CdMgO$_{4}$Zn$_{2}$ (P3m1, no. 156) by SevenNet-l3i5 (machine-learned potential) => heat of formation -1.6 eV per atom